Computed values

r2SCAN with HSE06 band edges predicts that Zn on O-terminated diamond(111) (remark: this method failed its lab check) has an electron barrier of 4.17 eV and a hole barrier of 1.13 eV. r2SCAN with hybrid band edges gives GaN covered by Lu₀.₇Hf₀.₃O₁.₆₅ (remark: a learned potential made the glass; this method failed a lab check: barrier for electrons) an electron barrier of 1.396 eV. r2SCAN+rVV10 with HSE06 band edges predicts that P3̄m1 Ba₃MgNb₂O₉(112̄0) with a P6₃/mmc CrSb(101̄0) overlayer (remark: this method failed a lab check: a barrier's change between two metals on one substrate) has an electron barrier of 0.22 eV and a hole barrier of 4.04 eV. r2SCAN+rVV10 with HSE06 band edges gives Ta(110)/pseudobrookite-type Ta₃N₅(011) an electron barrier of 0.24 eV. r2SCAN with HSE06 band edges gives the ZrC/InGaAs₂(110) interface (remark: this method failed a lab check: a barrier's change between two contacts on one III–V crystal; this method failed a lab check: a barrier's change between two nitrides or other such compounds on Si or Ge) an electron barrier of -0.19 eV and a hole barrier of 0.71 eV. r2SCAN+rVV10 with HSE06 band edges gives HfSe₂ monolayer contacted by Nb(100) (remark: this method failed a lab check: a barrier's change between two contacts, against spectra) an electron barrier of 0.381 eV and a hole barrier of 0.756 eV. r2SCAN+rVV10 with HSE06 band edges gives SnSe₂ monolayer contacted by Sb(011̄2) (remark: this method failed a lab check: a barrier's change between two contacts, against spectra) an electron barrier of 0.139 eV and a hole barrier of 1.296 eV. r2SCAN+rVV10 with HSE06 band edges gives Au(001) on SiO2(0001) (quartz structure) an electron barrier of 2.87 eV. When Au on SiO2 (amorphous) is measured, the Schottky barrier for electrons is 4.1 eV (film, photoresponse). r2SCAN+rVV10 with HSE06 band edges predicts that monolayer ZrS3 on Sb(01-12) (remark: this method failed a lab check: a barrier's change between two contacts, against spectra) has an electron barrier of 0.121 eV and a hole barrier of 1.903 eV. r2SCAN+rVV10 with HSE06 band edges gives I4̄2d MgSiAs₂(100) with a P6₃/mmc MnAs(101̄0) overlayer (remark: this method failed a lab check: a barrier's change between two metals on one substrate) an electron barrier of 0.97 eV and a hole barrier of 0.78 eV. r2SCAN with HSE06 band edges predicts that PtSi on Si(110), with segregated Y (remark: this method failed its lab check) has an electron barrier of 0.54 eV and a hole barrier of 0.58 eV. r2SCAN with HSE06 band edges predicts that RuSb on Si(001) (remark: this method failed its lab check) has an electron barrier of 0.60 eV and a hole barrier of 0.52 eV. r2SCAN+rVV10 with HSE06 band edges gives CuZn(110)/rhombohedral trifluoride-type AlF₃(011̄2) an electron barrier of 2.04 eV. r2SCAN+rVV10 with HSE06 band edges predicts that InSe monolayer contacted by Nb(100) (remark: the sheet didn't stay whole; this method failed a lab check: a barrier's change between two contacts, against spectra) has an electron barrier of 0.935 eV and a hole barrier of 1.477 eV. r2SCAN+rVV10 with HSE06 band edges gives Cmce Ba₂PdF₆(100) with a P4/mmm TiAl(001) overlayer (remark: this method failed a lab check: a barrier's change between two metals on one substrate) an electron barrier of 1.25 eV and a hole barrier of 2.78 eV. r2SCAN with HSE06 band edges predicts that SrSi on Si(111), with segregated Sn (remark: this method failed its lab check) has an electron barrier of 0.71 eV and a hole barrier of 0.41 eV. r2SCAN+rVV10 with HSE06 band edges predicts that P3₁21 Te(101̄0) with a P3̄m1 ZrTe₂(0001) overlayer (remark: this method failed a lab check: a barrier's change between two metals on one substrate) has an electron barrier of 0.51 eV and a hole barrier of -0.10 eV. r2SCAN+rVV10 with HSE06 band edges gives P3₂21 SiO₂(101̄0) with a P6₃/mmc Ti₂GaC(0001) overlayer (remark: this method failed a lab check: a barrier's change between two metals on one substrate) an electron barrier of 2.42 eV and a hole barrier of 5.44 eV. r2SCAN+rVV10 with HSE06 band edges gives F4̄3m VFeSb(100) with a Fm3̄m LuS(100) overlayer (remark: this method failed a lab check: a barrier's change between two metals on one substrate) an electron barrier of 0.73 eV and a hole barrier of 0.71 eV. r2SCAN+rVV10 with HSE06 band edges gives P3̄m1 La₂O₃(011̄1) with a P6₃/mmc Os(101̄0) overlayer (remark: this method failed a lab check: a barrier's change between two metals on one substrate) an electron barrier of 2.32 eV and a hole barrier of 2.95 eV. r2SCAN with HSE06 band edges gives the Sc₅Pb₃/α-Ga₂O₃(0001) interface (remark: this method failed its lab check) an electron barrier of -0.51 eV and a hole barrier of 5.13 eV. r2SCAN+rVV10 with HSE06 band edges predicts that Ta(110)/orthorhombic perovskite-type SrHfO₃(001) has an electron barrier of 1.46 eV. r2SCAN+rVV10 with HSE06 band edges gives P4₂/mbc PdSe(100) with a C2/m TaAs₂(201̄) overlayer (remark: this method failed a lab check: a barrier's change between two metals on one substrate) an electron barrier of 0.19 eV and a hole barrier of 0.72 eV. r2SCAN with HSE06 band edges gives ZrGe2 on GaAs(110) (remark: this method failed a lab check: a barrier's change between two contacts on one III–V crystal; this method failed a lab check: a barrier's change between two nitrides or other such compounds on Si or Ge) an electron barrier of 0.30 eV and a hole barrier of 0.93 eV. r2SCAN+rVV10 with HSE06 band edges gives Fm3̄m Rb₂S(111) with a P3̄m1 Ta₂C(0001) overlayer (remark: this method failed a lab check: a barrier's change between two metals on one substrate) an electron barrier of 2.45 eV and a hole barrier of 0.51 eV. r2SCAN with HSE06 band edges gives the TiZn₃/AlN(0001̄) interface (remark: this method failed its lab check) an electron barrier of 2.26 eV and a hole barrier of 3.35 eV. r2SCAN with HSE06 band edges gives Er3Si5 on Si(001), with segregated Sr (remark: this method failed its lab check; 4f levels left out) an electron barrier of 0.16 eV and a hole barrier of 0.96 eV. r2SCAN+rVV10 with HSE06 band edges predicts that Fm3̄m SnF₃(100) with a Fm3̄m Ir(100) overlayer (remark: this method failed a lab check: a barrier's change between two metals on one substrate) has an electron barrier of 2.88 eV and a hole barrier of 1.10 eV. r2SCAN+rVV10 with HSE06 band edges predicts that Sb(0001)/wolframite-type MgWO₄(010) has an electron barrier of 1.29 eV. r2SCAN with HSE06 band edges gives Cr on InAs(001) (remark: this method failed a lab check: a barrier's change between two contacts on one III–V crystal; this method failed a lab check: a barrier's change between two nitrides or other such compounds on Si or Ge) an electron barrier of -0.39 eV and a hole barrier of 0.64 eV. r2SCAN+rVV10 with HSE06 band edges gives P3̄m1 BaMg₂Sb₂(0001) with an I4/mcm Pt₃Ge(101) overlayer (remark: this method failed a lab check: a barrier's change between two metals on one substrate) an electron barrier of 0.55 eV and a hole barrier of 0.62 eV. r2SCAN+rVV10 with HSE06 band edges gives C2/m As₂Te₃(100) with a P4/mmm TiAl(110) overlayer (remark: this method failed a lab check: a barrier's change between two metals on one substrate) an electron barrier of 0.26 eV and a hole barrier of 0.41 eV.